[r²SCAN] amorphous InGaZnO4, In atom (neighbours O at 2.05, 2.08, 2.14, 2.14 and 2.21 Å; nearest metal Ga at 2.93 Å), defect-free, quenched sample 4 (remark: not checked against measurements; a learned potential made the glass): In 1s binding energy shift without final-state effects, relative to the In average in the defect-free film = -0.41 eV